Simulation summary

| crystal | space group | case | functional | result |
|---|---|---|---|---|
| TaNb2N3 | Amm2 | sulfur substituting for nitrogen (next to 2 Nb and 4 Ta), 16.7% S | DFT (PBEsol) | electronic DOS in a window of about ±0.4 eV centered on the Fermi energy 0.191 states/eV per atom |
| AlB2-type TaB2 | P6/mmm | under +0.75% of biaxial strain in the (0001) plane | DFT (PBE) | electronic DOS in a window of about ±0.4 eV centered on the Fermi energy 0.323 states/eV per atom |
| NbCo2 | I41/amd | manganese substituting for cobalt, under -1% of biaxial strain in the (001) plane, 6.25% Mn | DFT (PBE) | electronic DOS in a window of about ±0.4 eV centered on the Fermi energy 1.513 states/eV per atom; electron spin polarization in an energy window around E_F -3.37 %; total magnetization of the cell 4.058 Bohr magnetons; highest spin moment of any atom 1.542 Bohr magnetons |
| TiNbCN | R3m | hafnium substituting for titanium, 1 in 7 | r2SCAN meta-GGA | electronic DOS in a window of about ±0.4 eV centered on the Fermi energy 0.318 states/eV per atom |